Computed values

| Crystal | Symmetry | System | Method | Remark | EA [eV] |
|---|---|---|---|---|---|
| monoclinic RbLiCdS2 (rubidium lithium cadmium sulfide) | C2/m, #12 | (010) surface plane, t_film = 4.2 Å | HSE06 | - | 2.06 |
| trigonal SnHgS2 (tin mercury sulfide) | P-3m1, #164 | (11-20) surface plane, t_film = 9.1 Å | LDA | - | 4.98 |
| monoclinic Ge2N4Si | P2_1/m, #11 | (010) surface plane, t_film = 6.0 Å | SCAN | - | 4.78 |
| tetragonal Cs3Au2Br (cesium gold bromide) | P4/mmm, #123 | (101) surface plane, t_film = 8.0 Å | WC | - | 1.75 |
| trigonal C4Mo2SiTi | P3m1, #156 | (11-20) surface plane, t_film = 8.3 Å | r2SCAN+SOC | - | 4.11 |
| monoclinic FeSbSe | P2_1/c, #14 | (010) surface plane, t_film = 6.0 Å | r2SCAN+rVV10 | - | 4.71 |
| GeO6Pd2 | - | neutral oxygen monovacancy (next to 2 Ge and 1 Pd) in a sheet, supercell of 27 atoms | LAK | doubtful | 6.20 |
| V4GaS8 | F-43m | (001) surface, 4.8 Å film | r2SCAN+rVV10 | doubtful | 5.08 |
| CaOCl | C2/m | sheet, 1 layer | HSE06+D3 | - | 3.25 |
| monoclinic Bi2GeSe5Sn | Cm, #8 | (010) surface plane, t_film = 11.6 Å | HISS+SOC | - | 4.07 |
| trigonal LuCuZnAs2 (lutetium copper zinc arsenide) | P3m1, #156 | (11-20) surface plane, t_film = 8.1 Å | WC | - | 3.56 |
| HfZr2TiS8 | P2 | sheet, 1 layer | TPSS | - | 5.48 |